## amorphous In-Zn-O with In:Zn = 1:1, In atom (neighbours O at 2.04, 2.13, 2.16, 2.25 and 2.33 Å; nearest metal Zn at 3.01 Å; 5.35 Å from the defect) at an O vacancy (charge +1; the missing O was bonded to 2 In and 1 Zn; nearest metals In at 2.0 Å, Zn at 2.1 Å, In at 2.3 Å, In at 3.1 Å and Zn at 3.8 Å)
r2SCAN results
remark: a learned potential made the glass; it may ionize in a larger cell; this form is never the stable one in HSE06
net s spin on the atom (in its PAW sphere): 0.002 electrons
net p spin on the atom (in its PAW sphere): 0.001 electrons
net d spin on the atom (in its PAW sphere): 0.000 electrons

## alpha-quartz SiO2, complex formed by a F interstitial and a N atom occupying an O lattice site, charge +1, spin 1/2, about C1 symmetry, nucleus: Si with 3 O at 1.58 to 1.59 Å and 1 N at 1.85 Å, 1.85 Å from the atom with the most spin
DD-PBE0 on HSE06 geometries results
net spin on the atom (in its Voronoi cell): -0.005 electrons

## the reaction Ir(acac)3(g) + 9 NH3(g) → Ir(s) + 9 HCN(g) + 6 CO(g) + 39/2 H2(g), acac: acetylacetonate
RPBE//rev-vdW-DF2 results
remark: this method missed its lab check, putting depositions too far uphill
electronic reaction energy: 24.90 eV
reaction free energy with each gas at 1 bar (200 °C): 3.79 eV
reaction free energy with each gas at 1 bar (300 °C): 0.41 eV
reaction free energy with each gas at 1 bar (400 °C): -3.01 eV

## a-InGaZnO4 at a low density of 4.75 g/cm³, O atom (bonded to 2 In and 1 Zn at 1.84 to 2.05 Å), defect-free, quenched sample 1
r2SCAN with semicore states results
remark: such values missed their lab check; a learned potential made the glass
quadrupole coupling C_Q of ¹⁷O: 4.08 MHz

## In-Ga-Zn oxide (amorphous, 1:2:1 metal atomic ratio), Zn atom (bonded to 4 O; 3.80 Å from the defect) at an O vacancy holding two H (charge +2; as one H on metal and a hydroxyl; the missing O was bonded to 1 In, 2 Ga and 1 Zn; nearest metals Ga at 1.7 Å, Ga at 2.2 Å, In at 2.4 Å, Zn at 2.5 Å and Zn at 3.6 Å)
r2SCAN results
remark: such values missed their lab check; a learned potential made the glass; the sign means little, as η is near 1
quadrupole coupling C_Q of ⁶⁷Zn: 16.5 MHz
field-gradient asymmetry η: 0.90

## bare Ru(0001) slab, C atom (in C4H11OSi; bonded to 3 H and Si, and to Ru of the surface) of reacted SiMe3(OEt) (split into C4H11OSi (on Ru) and CH3 (on Ru)), coverage 0.99 per nm²
PBEsol ΔSCF on r2SCAN+rVV10 geometries results
remark: not checked against measurements; other products may be lower
core-level C 1s binding-energy shift (relative to C bonded to 3 H and Si in gaseous SiMe3(OEt), after adding the adsorbate-free surface's work function): -1.07 eV

## monoclinic HfO2 (space group P21/c), Mo on Hf's site, net spin 0 μB at charge +2 and 1 μB at charge +1
r2SCAN results
remark: such energies were too low in their lab check
vertical emission energy if radiative (electron capture at charge +2): 2.29 eV
vertical photoionization energy (electron release from charge +1): 3.96 eV

## bare RuAl(110), surface Ru atom (bonded to H, 6 Al and 4 Ru; level with the adsorbate-free surface's top heavy atom) beside reacted dicobalt hexacarbonyl tert-butylacetylene (split into C10H9Co2O4 (on Al and Ru), 2 × CO (on Ru) and H (on Ru)), coverage 1.00 per nm²
PBEsol ΔSCF on r2SCAN+rVV10 geometries results
remark: its lab check passed, but had no case like this; its calibration, in a metal, may not carry over; other products may be lower
core-level Ru 3d5/2 binding energy (from the Fermi level, calibrated to one measured line): 278.58 eV